Compound; Space group; Case; Method; Result
Sc2AlN3; P-3m1; at 3 GPa; WC; calculated E_g^dir 1.775 eV
Al5Cu; Pmmn; external pressure of 3 GPa; LDA; calculated E_gap 0.00 eV
HfLi5NAs2; P4/mmm; -; PBEsol; K_0 68 GPa
Mg6S5Te; P3m1; -; revPBE; hole effective mass (harmonic mean over directions) 0.489 m0
Sn2NiCo; Pnnm; -; PBEsol; density of states within about 0.2 eV of the Fermi energy 0.622 states/eV per atom
Li2MgCrF7; Ima2; -; r²SCAN; maximum local spin moment 2.870 Bohr magnetons
cubic perovskite CdCsF3; Pm-3m; uniaxial [001] strain of +1.2%; r²SCAN; "strain energy E_s 0.619 meV per atom; σ_uniaxial (tensile > 0) 1.122 GPa"
AlGa3Sc3N7; Cm; -; PET-MAD-S 1.6 (machine-learned potential); mean atomic volume 10.1 Å³/atom